DFT results

formula	symmetry	case	functional	remark	result
Nb4InC2P	P-6m2	Cl substituting for P, 1 in 4	PBEsol	-	density of states within about 0.4 eV of the Fermi energy 0.413 states/eV per atom
Al8C3N4	R-3m, No. 166	oxygen substitutional on nitrogen (O_N) (site 2 of 2), 1-in-12 replacement	r2SCAN	-	density of states within about 0.4 eV of the Fermi energy 0.090 states/eV per atom
(110) IrRhZnGa surface	F-43m, No. 216	4.2 Å slab	r²SCAN+SOC	-	workfunction 4.86 eV
SrMg4Zn	Pmma, No. 51	neutral magnesium monovacancy (V_Mg) (next to 8 Mg, 2 Sr and 2 Zn), 24-atom host supercell	PBEsol	-	density of states within about 0.4 eV of the Fermi energy 0.515 states/eV per atom
Ti4C2AsSe	P-6m2, No. 187	neutral carbon monovacancy (V_C), 32-site supercell, all Δμ = 0 relative to the elemental phases	PBEsol	-	formation energy E_f 2.60 eV
Nb7Ir6	R-3m	(10-11) surface, 8.9 Å film	v2-sregTM	-	density of states within about 0.2 eV of the Fermi energy 1.032 states/eV per atom
BaIn2Ir4Sn4	I-42m	-	HSE06	-	calculated widest DOS gap near the Fermi level EF 0.444 eV; calculated E_LUMO − E_HOMO 0.444 eV
YBi2ScO6	P1, No. 1	-	OFR2	-	calculated E_gap 2.76 eV
MnFe2Al	Fm-3m, No. 225	titanium substitutional on manganese (Ti_Mn), 1-in-8 replacement	PBEsol	not the ground state	ΔE_sub -1.30 eV
KZnB3O6	P-1, No. 2	-	DD-RSH-CAM	-	calculated widest DOS gap near the Fermi level EF 9.284 eV; calculated E_LUMO − E_HOMO 9.284 eV
PtNi12Sb3	P4/mmm, No. 123	cobalt substitutional on nickel (Co_Ni) (site 5 of 5), x_Co = 4.17%	BEEF-vdW	-	density of states within about 0.4 eV of the Fermi energy 1.144 states/eV per atom; spin polarisation of the electronic states near the Fermi level -12.27 %; total spin moment per cell 2.62 Bohr magnetons; largest atomic spin magnetic moment 0.323 Bohr magnetons
(100) K2MgSnTe4 surface	I-42m, No. 121	8.6 Å slab	HSE06	-	calculated direct band gap 2.330 eV